1. Cu2InAlO4 (P-3m1): PBEsol G$_{VRH}$ 47.99 GPa, Hill Young's modulus E$_{H}$ 130.2 GPa, elastic modulus C$_{11}$ 199.3 GPa, elastic modulus C$_{33}$ 450.1 GPa, elastic modulus C$_{44}$ 24.12 GPa
2. TiGe2O6 (C2): MACE-MPA-0 (machine-learned potential) G$_{VRH}$ 19.81 GPa, Hill Young's modulus E$_{H}$ 46.80 GPa, maximum zone-centre vibrational frequency of the computational cell 861.9 cm⁻¹, energy relative to the composition-weighted average of GeO$_{2}$ and TiO$_{2}$ in their P3121 forms -8.201 meV/atom, ν$_{VRH}$ 0.181, polycrystalline P-wave velocity 3.947 km/s
3. Hf$_{5}$TiN$_{6}$ (P$\bar{3}$m1): PET-OMat-S (machine-learned potential) G$_{VRH}$ 142.3 GPa, Hill Young's modulus E$_{H}$ 359.1 GPa, elastic modulus C$_{11}$ 428.3 GPa, elastic modulus C$_{12}$ 147.8 GPa, elastic modulus C$_{13}$ 175.5 GPa, elastic modulus C$_{33}$ 406.9 GPa
4. Cd$_{4}$TeSe$_{3}$ (P$\bar{4}$3m): PET-MAD-S 1.6 (machine-learned potential) G$_{VRH}$ 14.31 GPa, Hill Young's modulus E$_{H}$ 38.76 GPa, maximum zone-centre vibrational frequency of the computational cell 169.8 cm⁻¹, energy relative to the composition-weighted average of CdTe and CdSe in their F$\bar{4}$3m forms 10.98 meV/atom, ν$_{VRH}$ 0.354, polycrystalline P-wave velocity 3.379 km/s
5. CdHgSTe (Pmm2): MACE-MPA-0 (machine-learned potential) G$_{VRH}$ 13.43 GPa, Hill Young's modulus E$_{H}$ 36.11 GPa, ν$_{VRH}$ 0.345
6. NaLiTaNbO$_{6}$ (R3): SevenNet-0 (machine-learned potential) G$_{VRH}$ 49.93 GPa, Hill Young's modulus E$_{H}$ 127.9 GPa, elastic modulus C$_{11}$ 167.8 GPa, elastic modulus C$_{12}$ 50.59 GPa, elastic modulus C$_{13}$ 62.37 GPa, elastic modulus C$_{33}$ 191.8 GPa
7. Ba$_{2}$MnO$_{3}$ (C2/c): rigid-ion Morse (force field) (remark: not the ground state) G$_{VRH}$ 27.30 GPa, Hill Young's modulus E$_{H}$ 71.13 GPa, ν$_{VRH}$ 0.303, polycrystalline P-wave velocity 4.109 km/s, shear sound speed (polycrystalline) 2.186 km/s, Debye temperature derived from elastic moduli 276.0 K
8. Ge3Si3N8 (Cc): MACE-MPA-0+D3(BJ) (machine-learned potential) G$_{VRH}$ 104.7 GPa, Hill Young's modulus E$_{H}$ 265.8 GPa, ν$_{VRH}$ 0.270, empirical Vickers hardness estimate 15.80 GPa
9. Li$_{8}$Se$_{3}$SO$_{16}$ (P1): SevenNet-0 (machine-learned potential) G$_{VRH}$ 15.39 GPa, Hill Young's modulus E$_{H}$ 40.22 GPa, maximum zone-centre vibrational frequency of the computational cell 1069 cm⁻¹, energy relative to the composition-weighted average of Li$_{2}$SO$_{4}$ and Li$_{2}$SeO$_{4}$ in their P21/c forms 2.228 meV/atom, ν$_{VRH}$ 0.306, polycrystalline P-wave velocity 4.625 km/s
10. Li$_{4}$ZnCdCl$_{8}$ (F$\bar{4}$3m): PBEsol G$_{VRH}$ 12.79 GPa, Hill Young's modulus E$_{H}$ 34.20 GPa, maximum zone-centre vibrational frequency of the computational cell 369.4 cm⁻¹, energy relative to the composition-weighted average of Li$_{2}$ZnCl$_{4}$ and Li$_{2}$CdCl$_{4}$ in their I41/amd forms 3.748 meV/atom, ν$_{VRH}$ 0.337, polycrystalline P-wave velocity 4.258 km/s
11. Si$_{5}$Ge$_{2}$CSn$_{2}$ (Imm2): PET-MAD-S 1.6 (machine-learned potential) G$_{VRH}$ 45.92 GPa, Hill Young's modulus E$_{H}$ 116.0 GPa, maximum zone-centre vibrational frequency of the computational cell 513.2 cm⁻¹
12. tetragonal SiS2 (I-42d): PBEsol+D3 (remark: doubtful: it relaxed to a cell whose proportions differ from the given one's by over 8%) G$_{VRH}$ 24.27 GPa, Hill Young's modulus E$_{H}$ 59.05 GPa, elastic modulus C$_{11}$ 63.85 GPa, elastic modulus C$_{12}$ 0.73 GPa, elastic modulus C$_{13}$ 37.69 GPa, elastic modulus C$_{33}$ 65.64 GPa
13. Al$_{2}$CoRu (P4/mmm): r²SCAN G$_{VRH}$ 133.9 GPa, Hill Young's modulus E$_{H}$ 330.7 GPa, energy relative to the composition-weighted average of AlRu and AlCo in their Pm$\bar{3}$m forms -11.08 meV/atom, ν$_{VRH}$ 0.235, polycrystalline P-wave velocity 7.338 km/s, shear sound speed (polycrystalline) 4.318 km/s
14. Ge$_{3}$Sn$_{2}$SiN$_{8}$ (Pm): PBEsol G$_{VRH}$ 56.84 GPa, Hill Young's modulus E$_{H}$ 146.9 GPa, maximum zone-centre vibrational frequency of the computational cell 898.4 cm⁻¹
15. SnSi$_{2}$Ge$_{3}$ (Imm2): SevenNet-l3i5 (machine-learned potential) G$_{VRH}$ 29.38 GPa, Hill Young's modulus E$_{H}$ 77.11 GPa, ν$_{VRH}$ 0.312, empirical Vickers hardness estimate 4.437 GPa, polycrystalline P-wave velocity 4.875 km/s, shear sound speed (polycrystalline) 2.548 km/s
16. SnSi$_{5}$C$_{2}$ (Cm): PET-OMAD-S (machine-learned potential) G$_{VRH}$ 60.73 GPa, Hill Young's modulus E$_{H}$ 154.2 GPa, ν$_{VRH}$ 0.270, empirical Vickers hardness estimate 9.171 GPa, polycrystalline P-wave velocity 7.277 km/s, shear sound speed (polycrystalline) 4.086 km/s
17. TaNbP$_{2}$ (Pc): PET-OMat-S (machine-learned potential) G$_{VRH}$ 112.4 GPa, Hill Young's modulus E$_{H}$ 283.5 GPa, ν$_{VRH}$ 0.261, polycrystalline P-wave velocity 6.322 km/s, shear sound speed (polycrystalline) 3.596 km/s, Debye temperature derived from elastic moduli 472.0 K
18. Li$_{2}$TaNbO$_{6}$ (R3): PBE G$_{VRH}$ 67.51 GPa, Hill Young's modulus E$_{H}$ 168.5 GPa, elastic modulus C$_{11}$ 198.7 GPa, elastic modulus C$_{12}$ 55.41 GPa, elastic modulus C$_{13}$ 65.92 GPa, elastic modulus C$_{33}$ 233.8 GPa
19. Y$_{3}$NbO$_{7}$ (Cmcm): SevenNet-0+D3(BJ) (machine-learned potential) G$_{VRH}$ 74.83 GPa, Hill Young's modulus E$_{H}$ 190.5 GPa, maximum zone-centre vibrational frequency of the computational cell 851.8 cm⁻¹; vs lab value: Y3NbO7 (Fm-3m): Young's modulus 236 GPa
20. Co$_{2}$TiSnO$_{6}$ (R3): MACE-MPA-0 (machine-learned potential) G$_{VRH}$ 58.75 GPa, Hill Young's modulus E$_{H}$ 157.4 GPa, elastic modulus C$_{11}$ 262.1 GPa, elastic modulus C$_{12}$ 136.4 GPa, elastic modulus C$_{13}$ 109.4 GPa, elastic modulus C$_{33}$ 240.5 GPa
21. HfTiAg (I4mm): PET-OMat-S (machine-learned potential) G$_{VRH}$ 43.95 GPa, Hill Young's modulus E$_{H}$ 115.7 GPa, elastic modulus C$_{11}$ 173.9 GPa, elastic modulus C$_{12}$ 43.03 GPa, elastic modulus C$_{13}$ 93.34 GPa, elastic modulus C$_{33}$ 142.1 GPa
22. RuCoIr$_{2}$Si$_{8}$ (Cmmm): MACE-MPA-0 (machine-learned potential) G$_{VRH}$ 24.40 GPa, Hill Young's modulus E$_{H}$ 69.83 GPa, maximum zone-centre vibrational frequency of the computational cell 354.5 cm⁻¹
23. CsRbSnCl6 (F-43m): PBE G$_{VRH}$ 4.68 GPa, Hill Young's modulus E$_{H}$ 11.97 GPa, maximum zone-centre vibrational frequency of the computational cell 275.0 cm⁻¹, ν$_{VRH}$ 0.278, polycrystalline P-wave velocity 2.234 km/s, shear sound speed (polycrystalline) 1.240 km/s
24. AlInGa2O6 (R3): r²SCAN G$_{VRH}$ 96.58 GPa, Hill Young's modulus E$_{H}$ 252.4 GPa, maximum zone-centre vibrational frequency of the computational cell 689.7 cm⁻¹, energy relative to the composition-weighted average of InGaO$_{3}$ and AlGaO$_{3}$ in their R3c forms 22.42 meV/atom, ν$_{VRH}$ 0.307, polycrystalline P-wave velocity 7.465 km/s